Calculated properties

LaCrSeO₆ (space group P3̄1c), at 600 kelvin by r²SCAN+U => lattice thermal conductivity within one 100 nm grain (a) 3.6 W/(m K), lattice thermal conductivity within one 100 nm grain (b) 3.6 W/(m K), lattice thermal conductivity within one 100 nm grain (c) 2.4 W/(m K)
EuHCl (space group P4/nmm), at 600 kelvin by r²SCAN => lattice thermal conductivity within one 100 nm grain (a) 1.6 W/(m K), lattice thermal conductivity within one 100 nm grain (b) 1.6 W/(m K), lattice thermal conductivity within one 100 nm grain (c) 0.86 W/(m K)
Ca2Zn2P3 (space group C2/m), at 300 K by r²SCAN => lattice thermal conductivity within one 100 nm grain (a) 1.7 W/(m K), lattice thermal conductivity within one 100 nm grain (b) 3.3 W/(m K), lattice thermal conductivity within one 100 nm grain (c) 1.9 W/(m K)
ordered Ba₀.₅Sr₀.₅MgF₄ (space group I4̄), at 300 kelvin by r²SCAN => lattice thermal conductivity within one 100 nm grain (a) 1.4 W/(m K), lattice thermal conductivity within one 100 nm grain (b) 1.4 W/(m K), lattice thermal conductivity within one 100 nm grain (c) 1.2 W/(m K)
Ba2(BO3)Br (space group P-3m1), at 300 K by r²SCAN => lattice thermal conductivity within one 100 nm grain (a) 1.6 W/(m K), lattice thermal conductivity within one 100 nm grain (b) 1.6 W/(m K), lattice thermal conductivity within one 100 nm grain (c) 0.74 W/(m K)
Ca2ScTaO6 (space group P21/c), at 300 K by r²SCAN => lattice thermal conductivity within one 100 nm grain (a) 3.7 W/(m K), lattice thermal conductivity within one 100 nm grain (b) 3.4 W/(m K), lattice thermal conductivity within one 100 nm grain (c) 3.8 W/(m K)
La₃NiInS₇ (space group P6₃), at 300 kelvin by r²SCAN => lattice thermal conductivity within one 100 nm grain (a) 0.76 W/(m K), lattice thermal conductivity within one 100 nm grain (b) 0.76 W/(m K), lattice thermal conductivity within one 100 nm grain (c) 1.2 W/(m K)
ordered CdGeAs₁.₅P₀.₅ (space group C2), at 600 kelvin by r²SCAN+rVV10 => lattice thermal conductivity within one 100 nm grain (a) 1.6 W/(m K), lattice thermal conductivity within one 100 nm grain (b) 1.8 W/(m K), lattice thermal conductivity within one 100 nm grain (c) 1.7 W/(m K)
Tb₂SiO₄Se (space group Pbcm), at 300 kelvin by r²SCAN => lattice thermal conductivity within one 100 nm grain (a) 1.8 W/(m K), lattice thermal conductivity within one 100 nm grain (b) 2.9 W/(m K), lattice thermal conductivity within one 100 nm grain (c) 1.8 W/(m K)
Na₂HfSi₂O₇ (space group P1̄), at 300 kelvin by r²SCAN => lattice thermal conductivity within one 100 nm grain (a) 1.9 W/(m K), lattice thermal conductivity within one 100 nm grain (b) 1.7 W/(m K), lattice thermal conductivity within one 100 nm grain (c) 1.7 W/(m K)
InSbO4 (space group P21/c), at 300 K by r²SCAN => lattice thermal conductivity within one 100 nm grain (a) 11 W/(m K), lattice thermal conductivity within one 100 nm grain (b) 11 W/(m K), lattice thermal conductivity within one 100 nm grain (c) 12 W/(m K)
Rb₂ZnGeSe₄ (space group I4̄2m), at 300 kelvin by r²SCAN+rVV10 => lattice thermal conductivity within one 100 nm grain (a) 0.91 W/(m K), lattice thermal conductivity within one 100 nm grain (b) 0.91 W/(m K), lattice thermal conductivity within one 100 nm grain (c) 2.8 W/(m K)
Dy3WO6(BO3) (space group P63), at 600 K by r²SCAN => lattice thermal conductivity within one 100 nm grain (a) 1.4 W/(m K), lattice thermal conductivity within one 100 nm grain (b) 1.4 W/(m K), lattice thermal conductivity within one 100 nm grain (c) 1.7 W/(m K)
La(CN₂)Cl (space group P2₁/m), at 300 kelvin by r²SCAN => lattice thermal conductivity within one 100 nm grain (a) 3.1 W/(m K), lattice thermal conductivity within one 100 nm grain (b) 3.2 W/(m K), lattice thermal conductivity within one 100 nm grain (c) 2.0 W/(m K)
OsSbS (space group P2₁/c), at 600 kelvin by r²SCAN => lattice thermal conductivity within one 100 nm grain (a) 7.9 W/(m K), lattice thermal conductivity within one 100 nm grain (b) 6.8 W/(m K), lattice thermal conductivity within one 100 nm grain (c) 8.0 W/(m K)
BaCuP₂O₇ (space group P1̄), at 600 kelvin by r²SCAN => lattice thermal conductivity within one 100 nm grain (a) 1.9 W/(m K), lattice thermal conductivity within one 100 nm grain (b) 0.65 W/(m K), lattice thermal conductivity within one 100 nm grain (c) 0.99 W/(m K)